Computed values

H:Si(001)-2×1, band of the Ge-H stretch of GeH2 bonded to two Si (4 modes per cell) at the reacting site before the step H* + H* → H2(g) (with one atom from each of two neighbouring top atoms that aren't dimerised (GeH-H and GeH-H); each site atom also has an outer H), 2.4 nm² cell
functional: GGA-PBEsol
remark: not checked against measurements
out-of-plane IR intensity per cell: 35 km/mol

(101)-oriented alpha-cristobalite SiO₂ with 4.9 Q3 Si-OH surface sites per nm², band of the rock of SiH3 bonded to O (2 modes per cell) at the reacting site before the step O-SiH3* + H2O → O-SiH2(OH)* + H2 (earlier: SiH3(NiPr2) binds at O-H and loses NiPr2 as HNiPr2), 1.6 nm² cell
functional: GGA-PBEsol
remark: not checked against measurements
out-of-plane IR intensity per cell: 8.9 km/mol